Simulation summary

crystal, symmetry, system, functional, average Si–Si bond length over 3 bonds to the defect Si [Å]
4H-CSi, P6_3mc, "Si on the C site next to Si on the C site, polytype 4H, total charge Q = +2, local symmetry Cs", RPBE at r2SCAN's lattice, 2.188